DFT results

hybrid DFT (HSE06) gives CsNa(ClO4)2 (R3m) a mean atomic volume of 17.6 Å³/atom.

DFT (r2SCAN) predicts that KPtAs (P6_3/mcm) has a ρ_calc of 6.71 g/cm3, a formation energy with respect to competing phases of -52 meV/atom, a cohesive energy (E_coh) of 3.72 eV atom⁻¹ and a DOS at EF of 0.56 per eV per atom.